intermetallic ScTaAl$_4$ in F$\bar{4}$3m, No. 216 by MS1 → electronic density of states near the Fermi level (within about 0.2 eV) 0.253 states/eV per atom
Mg6Ir2Au in P-3m1 by GGA-PBEsol → electronic density of states near the Fermi level (within about 0.2 eV) 0.409 states/eV per atom, Hill-averaged shear modulus G$_H$ 20.61 GPa, Hill Young's modulus E$_H$ 57.30 GPa, C$_{11}$ 167.8 GPa, C$_{12}$ 71.51 GPa, C$_{13}$ 35.74 GPa
intermetallic SrZrPt$_2$ in P4/mmm, No. 123 by GGA-PBEsol → electronic density of states near the Fermi level (within about 0.2 eV) 0.598 states/eV per atom, Hill-averaged shear modulus G$_H$ 39.58 GPa, Hill Young's modulus E$_H$ 104.6 GPa, C$_{11}$ 157.8 GPa, C$_{12}$ 82.12 GPa, C$_{13}$ 59.08 GPa
Au5In in P-62m by GGA-PBEsol → electronic density of states near the Fermi level (within about 0.2 eV) 0.302 states/eV per atom, direction-averaged Drude plasma frequency 7.676 eV, in-plane Drude plasma frequency 7.177 eV, intraband plasma frequency ω$_p$ (E ∥ c) 8.587 eV, (ρλ)_avg over directions 10.05 10⁻¹⁶ Ω m², (ρλ)_ab 11.12 10⁻¹⁶ Ω m²